DFT results

According to PBEsol on HSE06 bands + spin-orbit coupling, Pt1 S1 in P42/mmc has a one-third of the trace of the electron mobility tensor at room temperature of 385.9 cm2/V·s, an electron mobility perpendicular to the c axis at room temperature of 262.7 cm2/V·s, an electron mobility μe in the c direction at room temperature of 632.3 cm2/V·s, an electron mobility along the stress direction at room temperature of 632.3 cm2/V·s and a μn (⊥ stress, avg., 300 K) of 262.7 cm2/V·s.